| Crystal | Space group | Functional | Shortest Si–neighbor distance in the first coordination shell [Å] | First-shell Si bond distance (max.) [Å] |
|---|---|---|---|---|
| LaTiFe4Si4 | C2/m | PBE | 2.199 | 2.470 |
| SnGeSiS₆ | Cc | PBE | 2.133 | 2.179 |
| Ni₃PdSi₄ | Pm | PBE | 2.258 | 2.767 |
| Ti4GeSi7 | C2 | PBEsol | 2.494 | 3.217 |
| CSi₉ | Cm | r2SCAN | 1.925 | 2.377 |
| ordered Ge₁.₅Si₁.₅N₄ | Pm | PBE | 1.729 | 1.781 |
| Ni4Si3Ge | Pm | PBE | 2.282 | 2.744 |
| ScSi₂NbTe₈ | Cm | PBEsol | 2.604 | 2.728 |